Calculated properties

With WC, we obtain for the AlSiP₃(0 0 1) surface in Pnma, #62 (t_film = 9.1 Å) an ionisation energy of 5.06 eV.
With LDA, we obtain for the YIrGa(0 0 1) surface in Pnma, #62 (t_film = 11.5 Å) an electronic DOS in a window of about ±0.2 eV centered on the Fermi energy of 0.654 states/eV per atom.